First-principles data

- O-site vacancy in 2:1 Ga:Zn amorphous oxide (cation atomic ratio), number of atoms: 168, sample index: 6: HISS + transition-state theory with r²SCAN prefactors (remark: a learned potential made the glass; not checked against measurements; the highest saddle's energy is only estimated) log10 of the defect's diffusivity in cm²/s (charge +2, at 100 °C) -20.4, log10 of the defect's diffusivity in cm²/s (charge +2, at 200 °C) -16.3, log10 of the defect's diffusivity in cm²/s (charge +2, at 300 °C) -13.6, log10 of the defect's diffusivity in cm²/s (charge +2, at 400 °C) -11.8
- the gas-phase dissociation Ta(NtBu)(NMe2)3⁺ → Ta(NMe2)3⁺ + NtBu: ωB97M-V//ωB97X-D3(BJ) (remark: not checked against measurements) dissociation energy at 0 K 4.03 eV
- the gas-phase silylation In(CH3)3 + SiHCl3 → In(SiCl3)(CH3)2 + CH4: transition-state theory with Eckart tunneling on PW6B95-D3(BJ)//ωB97X-D3(BJ) (remark: not checked against measurements) log10 of the rate constant in cm³ molecule⁻¹ s⁻¹ (100 °C, high-pressure limit) -31.5, log10 of the rate constant in cm³ molecule⁻¹ s⁻¹ (200 °C, high-pressure limit) -28.2, log10 of the rate constant in cm³ molecule⁻¹ s⁻¹ (300 °C, high-pressure limit) -25.9, log10 of the rate constant in cm³ molecule⁻¹ s⁻¹ (400 °C, high-pressure limit) -24.2
- rutile TiO2 supercell of 16 formula units with 1 Ti replaced by Mg and another 1 Mg added interstitially, lowest-energy arrangement identified, zero stress, space group Cm (No. 8), axes of the ideal rutile cell with a ≤ b: r²SCAN+rVV10 (remark: not checked against measurements; the rutile cell can't hold a distortion that may lower it) lattice constant a 4.615 Å, lattice constant b 4.711 Å, lattice constant c 2.944 Å, volume per formula unit 31.99 Å³, largest deviation of a cell angle from 90° 1.1 degrees
- zinc blende Al0.67Sc0.33N with Lu on 12.5% of the cation sites, stress-free, one quasi-random Al26Sc16Lu6N48 cell: r²SCAN+rVV10 mean Bader charge of Al 2.48 e, mean Bader charge of Sc 1.86 e, mean Bader charge of Lu 1.90 e, mean Bader charge of N -2.20 e
- the gas-phase dissociation Al(tBu)Cl2 → Al(tBu)Cl + Cl: CCSD(T)//ωB97X-D3(BJ) (remark: not checked against measurements) bond dissociation energy at 0 K 5.05 eV
- cubic boron phosphide, boron-site cobalt, 1 × 10²⁰ cm⁻³ defects in the +1 charge state, 1 unpaired electron each, excluding scattering by free carriers: PBEsol (partly with r²SCAN force constants) + T-matrix and Boltzmann transport (remark: the same calculation in r2SCAN missed its lab check on dopants that give free carriers; leaves out scattering by the defect's spin or reorientation; rough, as its spin state depends on the k-points) lattice thermal conductivity at 200 K 137 W/(m K), lattice thermal conductivity at 400 K 81.2 W/(m K), lattice thermal conductivity at 600 K 62.4 W/(m K)
- amorphous In-Ga-Zn oxide (In:Ga:Zn = 1:2:1), O atom (bonded to 1 In and 2 Ga at 1.86 to 2.20 Å), defect-free, quenched sample 2: LAK on r²SCAN geometries (remark: such values missed their lab check; a learned potential made the glass) quadrupole coupling C_Q of ¹⁷O 5.58 MHz
- H-terminated Si(001)-(2×1) except at the reaction site, reaction SiH3Cl(g) → SiH2Cl* + H* (dissociative adsorption; SiH2Cl goes to the Ge atom and H to the Si atom) at the two atoms of one dimer (bare Si and bare Ge), 2.36 nm² simulation cell: transition-state theory on r²SCAN+rVV10 (remark: this method missed its lab check on barriers) log10 of the rate constant of crossing the barrier in s⁻¹ (from the adsorbed state, 800 °C) 11.6, log10 of the rate constant of crossing the barrier in s⁻¹ (from the adsorbed state, 1000 °C) 11.7
- interstitial F at the coincidence interface of tetragonal MoSi2(110) with β-Si3N4(0001), areal solute density 1/0.53 nm⁻², commensurate 3:1 surface cells, θ = 29.9°, ε(Si3N4) = 3.1%, 2.8%: RPBE (remark: the same calculation in r2SCAN missed its lab check; an idealized interface, with no sites tried inside the Si3N4; the fracture surfaces are metastable; includes a transfer of charge that parted faces wouldn't have) Rice-Wang change in the work of separation per solute atom (negative if embrittling) (solute on the Si3N4 fracture surface) -1.99 eV
- polar Pca2₁ orthorhombic HfO2, (001) film, equibiaxial strain -1%, lowest known unconstrained path from this search for polarization switching in 32 f.u.: HSE06 on r²SCAN+rVV10 geometries (remark: not checked against measurements) switching barrier 38.0 meV per formula unit
- rhombohedral Al5Mo (R-3c), nitrogen in an interstitial position: PBEsol + defect scattering theory (remark: not checked against measurements) residual resistivity in the dilute limit (averaged over directions) 21.3 μΩ cm per at.%
- the reaction SiCl3N(CH3)2* → SiCl2N(CH3)2* + Cl* on Si-terminated hexagonal MoSi2(10-11): RPBE//rev-vdW-DF2 (remark: the saddle is mainly another motion than the bond's breaking) energy of the transition state relative to the gas-phase reactant 1.56 eV
- isolated system of one neutral lutetium atom and one neutral bismuth atom, lowest electronic state found, relative to the separated-atom limit: scalar-relativistic Hartree-Fock (remark: not checked against measurements) interaction energy (0.45 Å apart) 7799.4 eV, interaction energy (0.5 Å apart) 5453.2 eV, interaction energy (0.6 Å apart) 2795.8 eV, interaction energy (0.7 Å apart) 1552.6 eV, interaction energy (0.8 Å apart) 903.9 eV, interaction energy (0.9 Å apart) 547.6 eV
- Zn substitutionals on Si sites at the (011) TB in C54 TiSi2, 3.53 solutes/nm², a < b < c setting: PBEsol + Landauer transport (remark: the same calculation in r2SCAN missed its lab check on pure metals' clean boundaries; may not be converged) specific resistance added to the clean boundary's 0.703 fΩ m², specific resistance 1.49 fΩ m², mean electron reflection probability 47.6 %, Landauer conductance per area 0.3201 ×10¹⁵ S/m²
- Cl_i in amorphous InGaZnO4, charge -1, as a chloride ion, with Cl bonded to In at 2.50 Å, Ga at 2.58 Å, Ga at 2.68 Å: r2SCAN meta-GGA (remark: a learned potential made the glass) highest harmonic wavenumber of the defect's atoms, with the host held 277 cm-1, Bader charge of that Cl -0.66 e
- gas-phase reaction BMe2(acac) → BMe(acac) + Me, acac: acetylacetonato: a collision-limit estimate on ωB97M-V//PBE0-D3(BJ) (remark: not checked against measurements) log10 of an upper bound on the high-pressure rate constant in s⁻¹ (200 °C) -6.6, log10 of an upper bound on the high-pressure rate constant in s⁻¹ (300 °C) -2.2, log10 of an upper bound on the high-pressure rate constant in s⁻¹ (400 °C) 0.9
- 2H-molybdenum diselenide (P6_3/mmc), selenium-site carbon: r²SCAN+rVV10 Bader charge of the C atom (defect charge 0) -0.97 e, Bader charge of the C atom (defect charge -1) -1.02 e
- B diffusion into the Ir(111) surface, 1.7 B atoms per nm², from the lowest-energy adsorption site to the lowest-energy subsurface site at depth ≤ 2.15 Å: rev-vdW-DF2 (remark: not checked against measurements) rate prefactor (300 °C) 7.9e+12 s⁻¹
- [Y(HO2)(H2O)6]²⁺ complex in water, distorted dodecahedral, singlet, ligand bound by 1 O and 1 OH, protonated at coordinated O; ligand, in any protonation state: peroxide: ωB97M-V/SMD//B3LYP-D4 with no outer waters Wiberg bond order from Y to the ligand's O 0.52, Wiberg bond order from Y to the ligand's OH 0.27, lowest Wiberg bond order from Y to water 0.30, highest Wiberg bond order from Y to water 0.31
- freestanding (001)-oriented ZrO2 thin film 12 cation layers thick, cut from the ferroelectric orthorhombic Pca2_1 phase, polar axis [001], no adsorbates, faces labeled by the initial (as-cut) polarization direction: r²SCAN+rVV10 (remark: not checked against measurements; the film left that phase as it relaxed, and what it became depends on the search) mean cation Bader charge in cation layer 7 (counted from the polarization's positive face) 2.67 e, mean cation Bader charge in cation layer 8 (counted from the polarization's positive face) 2.67 e, mean cation Bader charge in cation layer 9 (counted from the polarization's positive face) 2.67 e, mean cation Bader charge in cation layer 10 (counted from the polarization's positive face) 2.67 e, mean cation Bader charge in cation layer 11 (counted from the polarization's positive face) 2.66 e, mean cation Bader charge in cation layer 12 (counted from the polarization's positive face) 2.58 e
- one Cs atom on free-standing pristine monolayer 1H-WS2: RPBE on r²SCAN+rVV10 geometries (remark: not checked against measurements) barrier to pass through the sheet from where it lands 15.53 eV, barrier to pass through the sheet from its deepest site 15.55 eV
- wurtzite AlN with Mg on 12.5% of the cation sites and Sn on 12.5% of the cation sites, stress-free, one quasi-random Al36Mg6Sn6N48 cell: GGA-PBEsol (remark: the same calculation in HSE06 missed its lab check) calculated band gap (counting any defect levels) 1.53 eV
- cubic Mg3Pt2Al (Fd-3m), r2SCAN-optimized geometry: HSE06 hybrid DFT ballistic conductance per area (across the (001) plane) 0.394 ×10¹⁵ S/m², ballistic conductance per area (across the (110) plane) 0.413 ×10¹⁵ S/m², ballistic conductance per area (across the (111) plane) 0.399 ×10¹⁵ S/m²
- a bilayer of MoSSe (S-Mo-Se from the bottom) in AbA CbC stacking, sites lettered from the bottom, anions in capitals: optB86b-vdW (remark: not checked against measurements; sensitive to the choice of valence shells) energy relative to AbA BaB stacking 18.59 meV per unit cell, interlayer spacing between the facing atomic planes 3.184 Å
- (101)-oriented alpha-cristobalite SiO2 with 4.9 Q3 Si-OH surface sites per nm², gain peak (mostly the O-H stretch of hydrogen-bonded OH bonded to Si) in the infrared difference spectrum (after less before, reacting groups only, field normal to the surface, 20 cm-1 line width) of the step O-MoCl4* + H2O → O-MoCl3(OH)* + HCl (earlier: MoCl5 binds at O-H and loses Cl as HCl), slab model with a cell area of 1.6 nm²: r²SCAN+rVV10 (remark: not checked against measurements; the product may have lower forms) infrared intensity gained (per cell, as that of one line of the same height) 110 km/mol
- Al3Sc (Pm-3m), Co on Sc's site: r2SCAN meta-GGA (remark: not checked against measurements) solution energy (against bulk Co and bulk Sc) 2.59 eV
- corundum (alumina), aluminum-site zirconium, charge -1, spin 1, about C3 symmetry, nucleus: Al with 6 O at 1.84 to 1.97 Å, 4.76 Å from the atom with the most spin, mean of 3 alike: HSE06 hybrid DFT (remark: the isotropic part lacks core polarization) principal ²⁷Al hyperfine value (smallest in size) 2.50 MHz, principal ²⁷Al hyperfine value (middle in size) 2.62 MHz, principal ²⁷Al hyperfine value (largest in size) 3.32 MHz
- zinc-blende indium phosphide, indium-site molybdenum, q = +1, 2S = 2, no scattering by free electrons or holes: HSE06 (partly with r²SCAN force constants) + T-matrix and Boltzmann transport (remark: the same calculation in r2SCAN missed its lab check on dopants that give free carriers; the defect's scattering is probably a little low; leaves out scattering by the defect's spin or reorientation) threshold defect concentration (lowering the lattice thermal conductivity at 300 K by 10%) 1e+19 cm⁻³, threshold defect concentration (lowering the lattice thermal conductivity at 300 K by 50%) 1.4e+20 cm⁻³
- isolated system of one neutral zirconium atom and one neutral iodine atom, lowest electronic state found, head-on collision, vs. center-of-mass energy: scalar-relativistic PBE0 (remark: not checked against measurements) distance of closest approach (at 1 eV) 2.052 Å, distance of closest approach (at 3 eV) 1.972 Å, distance of closest approach (at 10 eV) 1.801 Å, distance of closest approach (at 30 eV) 1.568 Å, distance of closest approach (at 100 eV) 1.254 Å, distance of closest approach (at 300 eV) 0.966 Å
- B-doped wurtzite Al0.75Sc0.25N with B on 4.17% of cation sites, zero external stress, single Al34Sc12B2N48 SQS cell, concerted ferroelectric switching via layered hexagonal geometry: r²SCAN+rVV10 (remark: not checked against measurements) switching barrier 127.7 meV per formula unit, energy of the reversed state relative to the start, with the dopants left in place 0.7 meV per formula unit
- H-passivated Si(001)-2×1, neutral Bi atom on Si's site, computational cell spanning 2.36 nm^2: r²SCAN+rVV10 change in the cell's outward dipole (with Bi in the top atomic layer, without that site's H, from the slab with Bi in the ninth atomic layer) 0.11 e Å